According to r²SCAN+U+rVV10 shifted to the HSE06 gap, Ni3Si2O5(OH)4 in P31m has an optical absorption edge at 1 μm⁻¹ (direct transitions only) of 5.77 eV, a calculated offset of the absorption onset above the band gap of 1.24 eV, an optical absorption edge at 10 μm⁻¹ (direct transitions only) of 6.26 eV, a direct-transition absorption coefficient α(589 nm) of 0.00 per μm and a limiting efficiency of a 0.5-micrometre-thick solar cell based on the direct absorption spectrum of 0.0 %.
At the r²SCAN level, La2ZnIn3 in Cm shows a shear modulus of 38.1 GPa, a tensile modulus of 94.0 GPa, a negative ratio of transverse to axial strain of 0.23, a crystal density of 7.08 g/cm3, a bulk modulus under hydrostatic loading of 58.1 GPa and an AU of 0.33.